First-principles data

r²SCAN predicts that VMnCoGa (F-43m, no. 216) has a density of 7.93 g/cm³, an energy above competing phases of 121 meV/atom, a cohesive energy of 4.06 eV/atom and a states at Fermi level of 0.44 per eV per atom.

r2SCAN+rVV10 predicts that ordered Cd0.5Zn0.5Se0.5S0.5 (P3m1, no. 156) has a density of 5.06 g/cm³ and a cohesive energy of 3.01 eV/atom.

r²SCAN predicts that CaRh2O4 (Pnma, no. 62) has a density of 6.79 g/cm³, an energy above competing phases of -45 meV/atom and a cohesive energy of 5.12 eV/atom.

r2SCAN+rVV10 gives Rb3LiAg2Si3Te9 (P213, no. 198) a density of 4.30 g/cm³, an energy above competing phases of 97 meV/atom and a cohesive energy of 3.09 eV/atom.

r²SCAN predicts that Cs5KTi2O7 (Pc, no. 7) has a density of 4.33 g/cm³, an energy above competing phases of 6 meV/atom and a cohesive energy of 4.63 eV/atom.

r2SCAN+rVV10 gives Nd3Se4 (I-43d, no. 220) a density of 7.03 g/cm³, an energy above competing phases of 28 meV/atom and a states at Fermi level of 0.70 per eV per atom.

r2SCAN+rVV10 predicts that HfGeTe (P4/nmm) has a density of 9.92 g/cm³, an energy above competing phases of 14 meV/atom, a cohesive energy of 5.18 eV/atom and a states at Fermi level of 0.12 per eV per atom. In experiments on it, the density is 9.88 g/cm³ (tetragonal, X-ray density).

r²SCAN predicts that niobium digermanide (Fddd, no. 70) has a density of 8.08 g/cm³, an energy above competing phases of 38 meV/atom, a cohesive energy of 5.01 eV/atom and a states at Fermi level of 0.34 per eV per atom. In experiments on NbGe2 (CrSi2 type, P6222), the density is 8.2 g/cm³ (x-ray density).

r²SCAN gives AgSe (Pa-3, no. 205) a density of 6.52 g/cm³, an energy above competing phases of 37 meV/atom and a cohesive energy of 2.77 eV/atom.

r2SCAN+U gives LuCu6Ta7O22 (P2/c, no. 13) a density of 8.38 g/cm³ and an energy above competing phases of 37 meV/atom.

r2SCAN+rVV10 gives Tl3TaS2 (R3m, no. 160) a density of 9.92 g/cm³, an energy above competing phases of 32 meV/atom, a cohesive energy of 4.25 eV/atom and a states at Fermi level of 0.34 per eV per atom.

r²SCAN gives TiNb2B4 (Immm, no. 71) a density of 6.44 g/cm³, an energy above competing phases of 18 meV/atom, a cohesive energy of 6.97 eV/atom and a states at Fermi level of 0.18 per eV per atom.

r2SCAN+rVV10 predicts that KNa3InGa3BiSb15 (Pm, no. 6) has a density of 5.43 g/cm³, an energy above competing phases of 17 meV/atom and a cohesive energy of 2.75 eV/atom.

r²SCAN gives ordered Mg0.25Hg0.75As4 (P21, no. 4) a density of 6.03 g/cm³, an energy above competing phases of 31 meV/atom and a cohesive energy of 2.50 eV/atom.

r2SCAN+rVV10 gives NaSi2N3 (Cmc21, no. 36) a density of 3.20 g/cm³, an energy above competing phases of -137 meV/atom and a cohesive energy of 5.47 eV/atom.

r²SCAN gives Ag3SnGe4P6 (I-42m, no. 121) a density of 5.27 g/cm³, an energy above competing phases of 32 meV/atom and a cohesive energy of 3.44 eV/atom.